First-principles data

When a Ga atom (with a share of the trapped electrons; neighbours O at 1.88 and 1.88 Å; nearest metal Zn at 2.49 Å; 1.68 Å from the defect) at an O vacancy (charge 0; the missing O was bonded to 1 In, 1 Ga and 2 Zn; nearest metals Ga at 1.7 Å, Zn at 1.7 Å, In at 2.6 Å, Zn at 2.8 Å and Ga at 3.7 Å) in amorphous InGaZnO4 (cooled at 3 K/ps) is calculated with DFT-r2SCAN (remark: such values missed their lab check; a learned potential made the glass), the quadrupole coupling C_Q of ⁷¹Ga is 48.5 MHz and the field-gradient asymmetry η is 0.65. When a Ga atom (bonded to 5 O; 3.44 Å from the defect) at interstitial H (charge -1; as H on metal; nearest metals Zn at 1.6 Å, Ga at 1.8 Å, Ga at 2.7 Å, Ga at 3.4 Å and Ga at 3.4 Å) in amorphous In-Ga-Zn-O (In:Ga:Zn = 1:4:1) is calculated with HSE06 on r2SCAN geometries (remark: such values missed their lab check; a learned potential made the glass; usually not the lowest form at this charge), the quadrupole coupling C_Q of ⁷¹Ga is 12.2 MHz. We ran r2SCAN with semicore states on a Ga atom (bonded to 4 O at 1.82 to 1.86 Å) (the highest in coupling of 3 such) in amorphous In-Ga-Zn oxide (In:Ga:Zn = 1:3:2) (defect-free, quenched sample 7) (remark: such values missed their lab check; a learned potential made the glass) and found that its quadrupole coupling C_Q of ⁷¹Ga is 12.0 MHz. We ran r2SCAN with semicore states on a Ga atom (bonded to 4 O at 1.81 to 1.95 Å) in amorphous In-Ga-Zn-O (In:Ga:Zn = 2:2:1) (defect-free quenched configuration #6) (remark: such values missed their lab check; a learned potential made the glass) and found that its quadrupole coupling C_Q of ⁷¹Ga is -22.5 MHz. When a Ga atom (bonded to 4 O at 1.81 to 1.92 Å) (the 3rd highest in coupling of 3 such) in amorphous In-Ga-Zn-O (In:Ga:Zn = 1:2:1) (defect-free quenched configuration #2) is calculated with r2SCAN with semicore states (remark: such values missed their lab check; a learned potential made the glass; the sign means little, as η is near 1), the quadrupole coupling C_Q of ⁷¹Ga is -23.9 MHz. We ran HSE06 on r2SCAN geometries on a Ga atom (bonded to 4 O at 1.81 to 1.91 Å) in amorphous In-Ga-Zn oxide (In:Ga:Zn = 3:1:1) (defect-free, quenched sample 3) (remark: such values missed their lab check; a learned potential made the glass) and found that its quadrupole coupling C_Q of ⁷¹Ga is 17.4 MHz. We ran LAK on r2SCAN geometries on a Ga atom (bonded to 5 O; 3.78 Å from the defect) at an O vacancy (charge 0; the missing O was bonded to 3 Ga; nearest metals Ga at 1.6 Å, Ga at 1.6 Å, Ga at 2.3 Å, Ga at 3.3 Å and Ga at 3.7 Å) in non-crystalline Ga-Zn oxide of metal composition Ga:Zn = 5:1 (remark: such values missed their lab check; a learned potential made the glass) and found that its quadrupole coupling C_Q of ⁷¹Ga is -14.2 MHz. When a Ga atom (with a share of the trapped electrons; neighbours O at 1.90, 1.93 and 2.06 Å; nearest metal Zn at 2.67 Å; 3.5 Å from the defect) at an O vacancy holding one H (charge -1; as H on metal; the missing O was bonded to 2 Ga and 1 Zn; nearest metals Ga at 1.6 Å, Zn at 2.0 Å, In at 3.0 Å, Zn at 3.2 Å and Zn at 3.4 Å) in amorphous In-Ga-Zn oxide (In:Ga:Zn = 1:1:2) is calculated with LAK on r2SCAN geometries (remark: such values missed their lab check; a learned potential made the glass; it may ionize in a larger cell; metals trap two of the electrons, and in HSE06 such forms are almost never as stable as charge +1; includes a lasting rearrangement of the glass; the sign means little, as η is near 1), the quadrupole coupling C_Q of ⁷¹Ga is 21.5 MHz and the field-gradient asymmetry η is 0.91. We ran HSE06 on r2SCAN geometries on a Ga atom (bonded to 4 O; 3.10 Å from the defect) at interstitial H (charge -1; as a hydroxyl; nearest metals Ga at 2.4 Å, In at 2.8 Å, In at 2.9 Å, In at 3.1 Å and Ga at 3.1 Å) in amorphous In-Ga-Zn-O (In:Ga:Zn = 3:2:1) (remark: such values missed their lab check; a learned potential made the glass; metals trap two of the electrons, and in HSE06 such forms are almost never as stable as charge +1; includes a lasting rearrangement of the glass) and found that its quadrupole coupling C_Q of ⁷¹Ga is 25.0 MHz. When a Ga atom (bonded to 4 O; to 5 O without the defect; 2.18 Å from the defect) at interstitial H (charge -1; as a hydroxyl; nearest metals Ga at 2.2 Å, Ga at 2.7 Å, Ga at 3.0 Å, Ga at 3.2 Å and Ga at 3.3 Å) in amorphous Ga₂O₃ is calculated with DFT-r2SCAN (remark: such values missed their lab check; a learned potential made the glass; metals trap two of the electrons, and in HSE06 such forms are almost never as stable as charge +1; includes a lasting rearrangement of the glass), the quadrupole coupling C_Q of ⁷¹Ga is 20.2 MHz and the field-gradient asymmetry η is 0.83. We ran LAK on r2SCAN geometries on a Ga atom (bonded to 5 O at 1.89 to 2.10 Å) in amorphous In-Ga-Zn oxide (In:Ga:Zn = 4:2:3) (defect-free, quenched sample 5) (remark: such values missed their lab check; a learned potential made the glass; the sign means little, as η is near 1) and found that its quadrupole coupling C_Q of ⁷¹Ga is 8.6 MHz. We ran r2SCAN with semicore states on a Ga atom (bonded to 4 O at 1.76 to 1.87 Å) in non-crystalline Ga-Zn oxide of metal composition Ga:Zn = 2:1 (defect-free quenched configuration #1) (remark: such values missed their lab check; a learned potential made the glass; the sign means little, as η is near 1) and found that its quadrupole coupling C_Q of ⁷¹Ga is -21.2 MHz. We ran r2SCAN with semicore states on a Ga atom (bonded to 4 O at 1.82 to 1.89 Å) in non-crystalline In-Ga oxide of metal composition In:Ga = 3:1 (defect-free quenched configuration #2) (remark: such values missed their lab check; a learned potential made the glass) and found that its quadrupole coupling C_Q of ⁷¹Ga is 16.5 MHz. When a Ga atom (bonded to 4 O; 3.58 Å from the defect) at interstitial H (charge -1; as a hydroxyl; nearest metals Zn at 2.5 Å, Ga at 2.5 Å, In at 2.6 Å, Zn at 2.6 Å and Zn at 2.9 Å) in amorphous In-Ga-Zn-O (In:Ga:Zn = 1:3:6) is calculated with LAK on r2SCAN geometries (remark: such values missed their lab check; a learned potential made the glass; metals trap two of the electrons, and in HSE06 such forms are almost never as stable as charge +1; includes a lasting rearrangement of the glass), the quadrupole coupling C_Q of ⁷¹Ga is -11.5 MHz. We ran HSE06 on r2SCAN geometries on a Ga atom (bonded to 4 O; 3.03 Å from the defect) at interstitial H (charge -1; as a hydroxyl; nearest metals In at 2.4 Å, In at 2.4 Å, In at 2.5 Å, In at 2.9 Å and Ga at 3.0 Å) in amorphous In-Ga-Zn oxide (In:Ga:Zn = 4:1:1) (remark: such values missed their lab check; a learned potential made the glass; metals trap two of the electrons, and in HSE06 such forms are almost never as stable as charge +1; includes a lasting rearrangement of the glass) and found that its quadrupole coupling C_Q of ⁷¹Ga is 6.2 MHz. When a Ga atom (bonded to 5 O; 3.46 Å from the defect) at interstitial H (charge -1; as a hydroxyl; nearest metals Ga at 2.3 Å, Zn at 2.4 Å, Ga at 2.7 Å, Ga at 2.8 Å and Zn at 2.9 Å) in amorphous Ga-Zn oxide (Ga:Zn = 1:2) is calculated with LAK on r2SCAN geometries (remark: such values missed their lab check; a learned potential made the glass; metals trap two of the electrons, and in HSE06 such forms are almost never as stable as charge +1), the quadrupole coupling C_Q of ⁷¹Ga is -9.8 MHz. We ran HSE06 on r2SCAN geometries on a Ga atom (bonded to 4 O; 3.56 Å from the defect) at interstitial H (charge -1; as H on metal; nearest metals Zn at 1.7 Å, Zn at 1.9 Å, Ga at 2.4 Å, Ga at 3.2 Å and Zn at 3.3 Å) in non-crystalline Ga-Zn oxide of metal composition Ga:Zn = 1:1 (remark: such values missed their lab check; a learned potential made the glass; usually not the lowest form at this charge) and found that its quadrupole coupling C_Q of ⁷¹Ga is 27.9 MHz.